At the r2SCAN, without spin-orbit coupling, over all directions level, Li3Cu2Al5S10 (I-42d) shows an electron band mass of 0.43 m0.
As measured, SrO (Fm-3m) has an electron mass of 0.77 m_e (polaron, Hall mobility). According to r2SCAN meta-GGA, rock-salt strontia has an electron band mass of 0.52 m0.
According to HSE06 with spin-orbit coupling where it matters, over all directions, tin(IV) sulfate (P2₁/c) (carriers: electrons) has an electron band mass of 0.57 m0.
According to r2SCAN+rVV10, V₅Ag₈Na₂Rb₃Cs₂O₂₀ (C2) has an electron band mass of 1.39 m0.